Calculated properties

1. LiTaWO6 (Immm): r2SCAN meta-GGA calculated min. direct gap 1.57 eV